{"formula": "MnZnGaGe2", "sg": "Cmme", "xc": "r²SCAN", "largest atomic magnetic moment [Bohr magnetons]": 2.22, "magnetization [T]": 0.00, "absolute spin polarisation at the Fermi level [%]": 0.0, "energy of the lowest non-ferromagnetic order relative to the ferromagnetic state [meV per magnetic atom]": -40.4}